formula; symmetry; system; method; remark; result
hexagonal Zr6ZnSb2; P-62m; -; MACE-MPA-0 (machine-learned potential); -; average volume per atom 21.8 A^3/atom
Sc2NO; C2/c; (001) surface, 8.9 Å film; PBEsol; -; E_vac − EF 1.63 eV
monoclinic In2Te5; C2/m; -; mTASK; -; effective mass of electrons 0.38 m_0
monoclinic Sc4GeO8; C2/m; neutral O vacancy (next to 2 Ge and 1 Sc), 26-atom supercell, referenced to the pure elements; SevenNet-l3i5+D3(BJ) (machine-learned potential); -; defect formation enthalpy ΔHf 4.53 eV
orthorhombic Hf2NbAl (0 1 0); Cmcm; t_film = 14.8 Å; WC; -; near-Fermi-level density of states (DOS, window half-width ≈ 0.2 eV) 1.069 states/eV per atom
monoclinic Sc2Nb2Fe2SiGe3; Cm; -; r²SCAN; -; "ρ 6.655 g/cc; nearest-neighbor distance averaged over all atoms 2.446 Å; cell parameter a 9.949 Å; b-axis length 3.812 Å; unit-cell parameter c 9.423 Å; lattice parameter β (conventional cell) 117.8 °"
HfZrTi2O8; P422; -; r²SCAN; -; computed band gap Eg 3.38 eV
tetragonal HfAsP; P4/nmm; -; HSE06; doubtful: it includes the strain energy of another functional's geometry; formation energy per atom -0.94 eV atom⁻¹